{"formula": "MgCd2ZnTe4", "sg": "I-4", "xc": "r²SCANh", "enthalpy of formation [eV/atom]": -0.7}